Computed values

formula, space group, case, method, remark, result
Ti3InN, Pm-3m, +4.5% uniaxial strain along [001], SG4, doubtful, energy relative to the unstrained cell 3.471 meV/atom
hexagonal SiSn, P63mc, (0001) in-plane biaxial strain of +1%, PBEsol, -, "energy relative to the unstrained cell 2.357 meV/atom; mean in-plane stress, positive in tension 1.377 GPa"